Calculated properties

Crystal, Case, Method, Remark, Segregation energy from a substitutional site in bulk Cu (negative if bound) (most stable site) [eV]
W at a Σ = 13 (431)[-111] symmetric tilt GB in face-centred cubic Cu, 0.98 nm² per solute atom, GGA-PBEsol, the same calculation in r2SCAN missed its lab check, -0.50